DFT results

Q: What does hybrid DFT (HSE06) give for Cd2MnO6Te (P21/c, no. 14)?
A: The calculated band-gap energy is 1.8 eV.

Task: estimate the hybrid DFT (HSE06) result for Ge3Mg2O8 (C2/m, no. 12).
Answer: calculated band-gap energy 5.3 eV

Task: estimate the hybrid DFT (HSE06) result for Ba8F40Rh7Sb (P-1, no. 2).
Answer: calculated band-gap energy 2.0 eV

Q: What does DD-r2SCANH with spin-orbit coupling give for CdS3Zn2 (C2221, no. 20)?
A: The calculated band-gap energy is 3.3 eV.